compound	space group	case	functional	remark	result
ceria (CeO₂)	Fm-3m, cubic	Ti interstitial defect	hybrid DFT (HSE06)	a lower state may be missing; may be too deep; less sure for a partly filled d or f shell; r2SCAN misplaces the host's 4f levels; a charge may not be stable; the host's gap may be too narrow; a less sure level; this method missed its lab check	transition level above valence band (+2/+1) 2.93 eV; transition level below conduction band (+2/+1) 0.70 eV; transition level above valence band (+1/0) 2.97 eV; transition level below conduction band (+1/0) 0.66 eV
B-Nb₂O₅	-	B at the Nb position	DD-RSH-CAM	-	transition level above valence band (+3/+2) 1.11 eV; transition level below conduction band (+3/+2) 3.70 eV; transition level above valence band (+2/-2) 2.47 eV; transition level below conduction band (+2/-2) 2.35 eV
stibnite Sb2S3	Pnma	interstitial F	hybrid DFT (HSE06)	a lower state may be missing; an unsure finite-size correction; the guest may have taken a host atom's site; this method missed its lab check	transition level above valence band (+5/+3) 0.49 eV; transition level below conduction band (+5/+3) 1.34 eV
4H-SiC	P63mc	As on Si's site next to interstitial C, in its lowest form at each charge	hybrid DFT (HSE06)	the spin is unsure; the pair may not be bound; its two charges lie on unlike sites or axes; not checked against measurements	transition level above valence band (+1/0) 1.69 eV; pressure coefficient of the transition level's height above the valence band (+1/0) -8 meV/GPa; pressure coefficient of the transition level's depth below the conduction band (+1/0) 11 meV/GPa
α-Al₂O₃	-	C at the Al position, net spin 1 μB at charge -2 and 2 μB at charge -3	DFT (r2SCAN)	one charge is never the lowest (negative U); the spin is unsure; this method missed its lab check	transition level above valence band (-2/-3) 5.13 eV; transition level below conduction band (-2/-3) 2.02 eV
ZnSe	-	Bi at the Se position	r2SCAN with HSE06 band edges	spin-orbit coupling matters here, and is left out; a charge may not be stable; the host's gap may be too narrow; this method missed its lab check	transition level above valence band (+2/+1) 0.05 eV; transition level below conduction band (+2/+1) 2.37 eV
cubic ZnS	-	As interstitial defect	G0W0@r2SCAN + r2SCAN relaxation energies	a lower state may be missing; may be too deep; a charge may not be stable; the host's gap may be too narrow; not converged with the cell's size; not checked against measurements	transition level above valence band (+2/+1) 0.89 eV
orthorhombic ZrPbO₃	-	H interstitial defect	hybrid DFT (HSE06)	a lower state may be missing; the carriers may be the host's own; the host's gap is unsure	transition level above valence band (+1/-1) 3.05 eV; transition level below conduction band (+1/-1) 0.88 eV
MgZn3Se4	P-43m	Si on Zn's site, an ordered alloy	hybrid DFT (HSE06)	the host's gap may be too narrow	transition level above valence band (+2/0) 1.86 eV; transition level below conduction band (+2/0) 0.78 eV
low quartz (SiO₂)	-	vacancy–Sn defect pair (v(Si)–Sn(Si)), net spin 1 μB at charge -1 and 0 μB at charge -2, in a metastable form at charge -2	DFT (r2SCAN)	the same atoms are lower as another defect; it has rearranged away from the named sites; this method missed its lab check	transition level above valence band (-1/-2) 2.95 eV; transition level below conduction band (-1/-2) 3.66 eV
cubic TiSrO₃	Pm-3m, cubic	Ir at the Ti position	hybrid DFT (HSE06)	spin-orbit coupling matters here, and is left out; less sure for a partly filled d or f shell; a charge may not be stable; the host's gap is unsure	transition level above valence band (+1/0) 1.69 eV; transition level below conduction band (+1/0) 1.64 eV; transition level above valence band (0/-1) 1.84 eV; transition level below conduction band (0/-1) 1.49 eV
ZnGaInO₄	P2/m, monoclinic	O–O defect pair (Oᵢ–Oᵢ), with its cations ordered, net spin 0 μB at charge +2 and 1 μB at charge +1, in a metastable form at charge +2	DD-r2SCAN	one charge is never the lowest (negative U); the pair isn't bound at some charges	transition level above valence band (+2/+1) 0.60 eV; transition level below conduction band (+2/+1) 3.48 eV